AgFe2IO6 in R3; PBEsol (remark: doubtful: two programs disagree under PBEsol); m_e* 3.78 m₀
KCP in Cc; TM; m_e* 0.78 m₀
CdGaSbTe in R3m; HSE06; m_e* 0.04 m₀
Cd7S4Se3 in Imm2; r2SCAN; m_e* 0.13 m₀
SnPt3S8 in C2/m; rVV10; m_e* 0.38 m₀
LiCaP in P63/mmc; LDA; m_e* 0.49 m₀
Mg2Hg2Se3Te in P3m1; r2SCAN; m_e* 0.06 m₀
BaTiS3 in R-3c; r2SCAN (remark: doubtful: the gap is so narrow that the bands may be inverted); m_e* 0.28 m₀